Computed values

r²SCAN run on 4H-silicon carbide, substitutional Ru on the C site, 4H phase, carbon k position, uncharged finished: Ru-Si bond length (4 nearest Si atoms) = 2.16 angstrom, radial force constant k_r between Ru and each of its 4 nearest Si neighbours = 20.1 eV/Å²